Simulation summary

DFT (PBEsol) gives orthorhombic CaCdS2O8 (space group Amm2) a G_VRH of 30.04 GPa and a VRH-averaged elastic modulus E of 79.44 GPa.
DFT (r2SCAN) predicts that HfAl (space group P4/mmm) has a length of lattice vector a of 2.991 Å and a lattice constant c of 4.143 Å.
HSE06@PBE gives trigonal CsRb2Sn3Br9 (space group P-3m1) a theoretical energy band gap of 1.03 eV.
DFT-LDA gives Fe substituting for Sn in SnSi2Ge3 (space group P3m1) (1 in 4) (remark: doubtful: it includes the strain energy of another functional's geometry) a substitution energy E_sub of 1.15 eV.
DFT (PBEsol) gives a neutral Fe-on-Pt antisite in FeCo2Pt (space group Pmmm) (32-atom cell, from the pure elements) a formation enthalpy of 0.37 eV.
DFT (PBE) predicts that a two-dimensional crystal of SnPS3 has a VBM depth below vacuum of 5.79 eV.
PET-MAD-S 1.6 (machine-learned potential) gives the orthorhombic ordered W0.75Mo0.25Si2 (010) surface (space group Immm) (thickness t = 3.9 Å) a surface energy σ of 2.07 J/m².
PBE+D3(BJ) gives orthorhombic ordered In0.75Ga0.25Sb0.5P0.5 (space group Amm2) a max. Γ phonon freq. (computed cell) of 302.0 cm⁻¹ and an enthalpy of mixing ΔH_mix from the Amm2 end members In3GaSb4 and In3GaP4 of 55.67 meV per atom.
DFT (PBE) gives the monoclinic HfO2 (001) surface (thickness t = 10.5 Å) a ⟨dNN⟩ of 1.999 Å, a slab thickness between the outermost nuclei of 9.991 Å and a smallest interatomic separation of 1.971 Å.
r²SCAN+D3(BJ) gives 2H-WS2 a length of lattice vector a of 3.169 Å and a lattice constant c of 12.39 Å. Experiment gives WS2 (P63/mmc) a = 3.154 Å (2H).
DFT-LDA predicts that P_Se in 1T-TaSe2 (space group P-3m1) (25% P doping, -2.25% biaxial strain in the (0001) plane) has a DOS near EF (about ±0.4 eV) of 0.419 states/eV per atom.
PBE+D3 gives a two-dimensional crystal of Sb2Te3 a VBM depth below vacuum of 4.92 eV.